DFT results

Calculations on the Pd_Sn⁰ defect in InPd8Sn2 [Immm, orthorhombic] (33-atom supercell) with r2SCAN yield an average outward displacement of the defect's nearest neighbors of -0.006 Å and a maximum host-atom displacement Δr_max of 0.045 Å.
Calculations on a neutral Sc vacancy in Mg2Sc3MnS8 [R-3m] (28-atom cell) with r2SCAN yield an average outward displacement of the defect's nearest neighbors of 0.056 Å and a maximum host-atom displacement Δr_max of 0.171 Å.
Calculations on the Hg_S⁰ defect (next to 4 Zn) in HgS5Zn4 [I-4, tetragonal] (30-atom supercell) with r2SCAN yield an average outward displacement of the defect's nearest neighbors of 0.290 Å and a maximum host-atom displacement Δr_max of 0.298 Å.
With PBEsol, we obtain for a neutral Al vacancy in NpAl3 [Pm-3m] (32-atom cell) an average outward displacement of the defect's nearest neighbors of -0.004 Å and a maximum host-atom displacement Δr_max of 0.053 Å.
Calculations on a neutral Cs-on-K antisite in CsKZnSn [Amm2] (32-atom cell) with r2SCAN yield an average outward displacement of the defect's nearest neighbors of 0.051 Å and a maximum host-atom displacement Δr_max of 0.287 Å.
Calculations on the Al_Ga⁰ defect in AlGaS3 [Pnma, orthorhombic] (40-atom supercell) with r2SCAN yield an average outward displacement of the defect's nearest neighbors of -0.018 Å and a maximum host-atom displacement Δr_max of 0.031 Å.
Calculations on the P_Sb⁰ defect (site 2 of 3) in In8P5Sb3 [Pm, monoclinic] (32-atom supercell) with r2SCAN yield an average outward displacement of the defect's nearest neighbors of -0.183 Å and a maximum host-atom displacement Δr_max of 0.209 Å.
With PBEsol, we obtain for a neutral Se vacancy in MnSe [I-4m2] (32-atom cell) an average outward displacement of the defect's nearest neighbors of -0.579 Å and a maximum host-atom displacement Δr_max of 0.583 Å.
Calculations on the V_P⁰ defect (site 2 of 2) in CaPPt [Pmc21, orthorhombic] (24-atom supercell) with r2SCAN yield an average outward displacement of the defect's nearest neighbors of -0.015 Å and a maximum host-atom displacement Δr_max of 0.147 Å.
With r2SCAN, we obtain for the Cu_Pd⁰ defect (site 3 of 3) in CaCu6Pd6 [C2/m, monoclinic] (26-atom supercell) an average outward displacement of the defect's nearest neighbors of -0.017 Å and a maximum host-atom displacement Δr_max of 0.047 Å.
With r2SCAN, we obtain for a neutral Cu vacancy in ScCu6O8 [Fm-3m] (30-atom cell) an average outward displacement of the defect's nearest neighbors of 0.205 Å and a maximum host-atom displacement Δr_max of 0.205 Å.
With r2SCAN, we obtain for the Zr_Y⁰ defect (site 2 of 2) in MnS6Y2Zr [R3, rhombohedral] (30-atom supercell) an average outward displacement of the defect's nearest neighbors of -0.096 Å and a maximum host-atom displacement Δr_max of 0.172 Å.
With r2SCAN, we obtain for the v_N⁰ defect (site 3 of 4) in C2Hf5N4V [P3m1, trigonal] (48-atom supercell) an average outward displacement of the defect's nearest neighbors of 0.020 Å.
Calculations on the Ni_Yb⁰ defect in Ni2Yb [Fd-3m, cubic] (24-atom supercell) with PBEsol yield an average outward displacement of the defect's nearest neighbors of -0.064 Å and a maximum host-atom displacement Δr_max of 0.165 Å.
Calculations on the V_Te⁰ defect in CdSTe2Zn2 [I-4m2, tetragonal] (30-atom supercell) with r2SCAN yield an average outward displacement of the defect's nearest neighbors of -0.194 Å and a maximum host-atom displacement Δr_max of 0.829 Å.
With r2SCAN, we obtain for a neutral La vacancy (site 2 of 2) in CaLa2Se4 [P2/m] (28-atom cell) an average outward displacement of the defect's nearest neighbors of 0.187 Å and a maximum host-atom displacement Δr_max of 0.237 Å.
Calculations on the V_Ge⁰ defect (site 1 of 3) in Ge3N8Si3 [Cc, monoclinic] (28-atom supercell) with r2SCAN yield an average outward displacement of the defect's nearest neighbors of 0.252 Å and a maximum host-atom displacement Δr_max of 0.937 Å.
Calculations on the Cu_Ge⁰ defect in Cu6Ge2Y [P4/mmm, tetragonal] (36-atom supercell) with r2SCAN yield an average outward displacement of the defect's nearest neighbors of -0.021 Å and a maximum host-atom displacement Δr_max of 0.099 Å.
With PBEsol, we obtain for the V_F⁰ defect (site 2 of 3) in AgF6Hg [P-1, triclinic] (32-atom supercell) an average outward displacement of the defect's nearest neighbors of 0.193 Å and a maximum host-atom displacement Δr_max of 0.883 Å.
With r2SCAN, we obtain for the V_Ca⁰ defect in CaCuNiSi2 [I-4m2, tetragonal] (25-atom supercell) an average outward displacement of the defect's nearest neighbors of -0.010 Å and a maximum host-atom displacement Δr_max of 0.042 Å.
Calculations on the V_Al⁰ defect (site 1 of 3) in Al3As3Ga4P4 [R3m, rhombohedral] (42-atom supercell) with r2SCAN yield an average outward displacement of the defect's nearest neighbors of -0.081 Å and a maximum host-atom displacement Δr_max of 0.108 Å.
Calculations on the V_Sb⁰ defect (8-fold site) in CuSb3Zr2 [P-4m2, tetragonal] (24-atom supercell) with PBEsol yield an average outward displacement of the defect's nearest neighbors of -0.012 Å and a maximum host-atom displacement Δr_max of 0.059 Å.
Calculations on the Pt_Te⁰ defect in PtSTe [C2/m, monoclinic] (36-atom supercell) with r2SCAN+rVV10 yield an average outward displacement of the defect's nearest neighbors of -0.086 Å and a maximum host-atom displacement Δr_max of 0.203 Å.
With HSE06, we obtain for the V_Bi⁰ defect in BiCl5Cs2 [I4mm, tetragonal] (32-atom supercell) an average outward displacement of the defect's nearest neighbors of -0.564 Å and a maximum host-atom displacement Δr_max of 2.251 Å.